Simulation summary

Q: What does PBEsol ΔSCF on r²SCAN+rVV10 geometries give for a surface Hf atom (bonded to 6 O, and to N of the adsorbate; 2.9 Å below the adsorbate-free surface's top heavy atom) beside intact adsorbed Mo(NMe2)4 on HfO$_{2}$ (amorphous, 6.7 surface OH per nm²) (0.84 nm⁻² coverage) (remark: its lab check passed, but had no case like this; one small patch, and a learned potential made the glass; a lower magnetic state wasn't used; its calibration, in a metal, may not carry over; at best metastable, as a reacted form is lower; less sure, as electrons probably drifted into a level that the hole pulls down; less sure for a transition metal in a compound)?
A: The Hf 4f7/2 BE (vs. E$_{vac}$ of the adsorbate-free surface, one-point calibration to experiment) is 20.42 eV.

Task: estimate the rev-vdW-DF2 result for the band of the bend of OH bonded to Si (mixed with the rock of CH3 bonded to N; antisymmetric N-C stretch of CH3 bonded to N; the higher in wavenumber of 2 such; one mode per cell) at the reacting site after the step O-SiMe3* + ZrCp(NMe2)3 → O-Zr(C5H5)(NMe2)2* + SiMe3(NMe2) (earlier: SiMe3(NMe2) binds at O-H and loses NMe2 as HNMe2) on α-cristobalite SiO$_{2}$(101) surface with 4.9 single silanol groups per nm² (1.6 nm² supercell) (remark: such values missed their lab check in r2SCAN+rVV10; the product may have lower forms).
Answer: ω$_{harm}$ 1182 cm-1